DFT results

HSE06@PBE run on GaAl4As5 [Imm2] finished: calculated bandgap energy = 2.11 eV
GGA-PBEsol run on AlAs2BiGa2InSb [Pm], neutral Sb vacancy (VSb), calculated in a cell of 32 atoms finished: calculated ε(lowest unoccupied) − ε(highest occupied) = 0.000 eV
r2SCAN meta-GGA run on WMoO4 [Cmmm], (010) surface, 7.0 Å film finished: WF = 5.46 eV
HSE06 hybrid DFT run on Al2H8Mg [P-3m1] finished: calculated lowest direct band-gap energy E_dir = 6.197 eV
PBE0@PBE run on PbSe2Sn(100) slab [P4/nmm], 6.5 Å thin film finished: calculated bandgap energy = 1.50 eV
GGA-PBEsol run on Al2Ga3InSb6 [P31m] finished: formation enthalpy = -0.10 eV/atom
DFT-LDA run on HfS2Te2Zr, isolated sheet (remark: doubtful) finished: WF = 4.92 eV
PW91 run on Ge3N4 [P31c], neutral N vacancy (site 3 of 4), 28-atom cell (remark: doubtful) finished: cell spin magnetic moment = 0.391 μB, largest single-site spin moment (m_max) = 0.070 μB